formula & system & theory & remark & result \\
\hline
α-cristobalite SiO2(101) with 4.9 single silanols per nm² & band of the O-H stretch of weakly hydrogen-bonded OH bonded to Si (the higher in wavenumber of 2 such; 2 modes per cell) at the reacting site before the step O-H* + Ir(EtCp)(cod) → O-Ir(cod)* + EtCpH (cod = 1,5-cyclooctadiene), 1.6 nm² cell & PBEsol & not checked against measurements; rough, from few k-points & total in-plane IR intensity per cell (both components added) 790 km/mol \\
Si(001)-(2×1) surface terminated with hydrogen except at the reaction site & band of the symmetric Ge-H stretch of GeH2 bonded to two Ge (one mode per cell) at the reacting site after the step Ge2H6(g) → Ge2H5* + H* (at the two atoms of one dimer (bare Si and bare Ge)), supercell cross-section 2.4 nm² & r2SCAN+rVV10 & not checked against measurements; the product may have lower forms & IR intensity per cell from the dynamic dipole normal to the surface 16 km/mol \\